crystal & space group & theory & result \\
\hline
Ca27 Cr1 O53 & I4mm, No. 107 & DFT-r2SCAN & mass density 3.22 g/cc; ΔE vs. competing phases 155 meV atom⁻¹; E_coh per atom 4.71 eV per atom \\
Th3P4-type La3Se4 & - & r2SCAN+rVV10 & mass density 6.55 g/cc; ΔE vs. competing phases 6 meV atom⁻¹; E_coh per atom 5.68 eV per atom; electronic density of states at the Fermi level N(E_F) 0.94 per eV per atom \\
In1 Pd2 Pu2 & P4/mbm, No. 127 & DFT-r2SCAN & mass density 11.82 g/cc; ΔE vs. competing phases -26 meV atom⁻¹; E_coh per atom 4.10 eV per atom; electronic density of states at the Fermi level N(E_F) 1.07 per eV per atom \\
TlY6S4 & Cmcm & DFT-r2SCAN & mass density 5.54 g/cc; ΔE vs. competing phases -7 meV atom⁻¹; E_coh per atom 5.30 eV per atom; electronic density of states at the Fermi level N(E_F) 0.44 per eV per atom \\